Computed values

| Crystal | Case | Theory | Remark | Result |
|---|---|---|---|---|
| gaseous GaCl2(NC4H8) | name: dichloro(pyrrolidino)gallium | CCSD(T)//ωB97X-D3(BJ) | not checked against measurements | adiabatic ionization energy 8.18 eV; adiabatic electron affinity 1.15 eV; anion vertical detachment energy 2.29 eV |
| gaseous PH(hmds) | name: (bis(trimethylsilyl)amido)hydridophosphorus | ωB97M-V//ωB97X-D3(BJ) | not checked against measurements | adiabatic ionization energy 6.36 eV |
| gaseous ZnEt(iPr) | name: ethyl(isopropyl)zinc | CCSD(T)//ωB97X-D3(BJ) | not checked against measurements | adiabatic ionization energy 7.93 eV |
| gaseous Co(allyl)(CO)2 | name: (allyl)dicarbonylcobalt | CCSD(T)//ωB97X-D3(BJ) | not checked against measurements; a large triples correction; spin-contaminated | adiabatic ionization energy 7.24 eV |
| gaseous MnCp(C2Me2) | name: (2-butyne)(cyclopentadienyl)manganese | ωB97M-V//ωB97X-D3(BJ) | not checked against measurements | adiabatic ionization energy 5.95 eV |
| gaseous BCpMe | name: (cyclopentadienyl)(methyl)boron | ωB97M-V//ωB97X-D3(BJ) | not checked against measurements | adiabatic ionization energy 4.41 eV |
| gaseous NMe2 | name: dimethylaminyl radical | B2GP-PLYP-D3(BJ)//ωB97X-D3(BJ) | not checked against measurements | adiabatic ionization energy (the cation is rearranged) 5.73 eV |
| gaseous WCl5(NiPr2) | name: pentachloro(diisopropylamido)tungsten | ωB97M-V//ωB97X-D3(BJ) | not checked against measurements; the ion is at best metastable | adiabatic ionization energy 8.53 eV |
| gaseous MnCp(CO)2 | name: dicarbonyl(cyclopentadienyl)manganese | ωB97M-V//ωB97X-D3(BJ) | not checked against measurements; a ground state's spin is unsure | adiabatic ionization energy 6.55 eV |